Simulation summary

We ran r²SCAN+rVV10 on Ba2SbH in P4/nmm and found that its V/N is 32 Å3/atom. When KPbFe2O3F3 in Pc is calculated with r²SCAN+U, the heat of formation is -2.2 eV per atom. When Hf2SnO6 in Cmmm is calculated with r2SCAN meta-GGA, the calculated minimum direct band gap is 3.14 eV. We ran r²SCAN+rVV10 on LiMgC2N in P63mc and found that its heat of formation is -0.3 eV per atom.